DFT (r2SCAN) gives a random alloy of Ca0.5La0.5Ni2Ge2 (space group I4/mmm) a formation enthalpy of -0.63 eV/atom.
hybrid DFT (HSE06) predicts that the (100) surface of RhSi3P3 (space group P21) (ending in half a plane of Si over Si2P, from the bulk band edges) has an ionisation energy of 5.79 eV.
DFT (r2SCAN) gives diffusion of interstitial Mo in Al2O3 (θ-phase, doubly positive, unpaired electrons: 2) (remark: this method missed its lab check) a migration energy E_m parallel to [0 1 0] of 0.83 eV.
DFT (r2SCAN) predicts that the (100) tetragonal AgAlAu2 surface (space group P4/mmm) (half a plane of Au termination above AgAl) has a γ_surf of 1.08 J/m².
r²SCAN+rVV10 with HSE06 band edges predicts that Zn vacancy in CdZn3Se4 (space group Amm2) (site 2a at 0 0 0.5, in the growth that favours it most) (remark: further charges may be stable) has a ΔH_f (E_F = E_VBM + E_g/2) of 1.07 eV.
DFT (r2SCAN) gives the (201) surface of Ta3NbC4 (space group Cmmm) (ending in Ta3NbC4 over Ta3NbC4) a shift of the outer C atoms toward the vacuum, relative to the slab midplane of 0.06 angstrom, a shift of the outer Ta atoms toward the vacuum, relative to the slab midplane of -0.13 angstrom and a shift of the outer Nb atoms toward the vacuum, relative to the slab midplane of -0.12 angstrom.
r²SCAN with HSE06 band edges gives Cl on O's site in K2SrP4O12 (space group I-4) (site 8g at 0.11 0.69 0.04) a transition level ε(+/-) measured from the VBM of 4.39 eV and a transition level ε(+/-) measured down from the CBM of 3.25 eV.
hybrid DFT (HSE06) predicts that the (101) zircon-type LuO4V surface (Lu termination above 2 O, from the bulk band edges) has an EA of 2.56 eV.